Calculated properties

Within r²SCAN, Ta6TiHfSi4 in Amm2 is found to have a mean distance from Ti to its 15 nearest neighbours of 3.013 Å.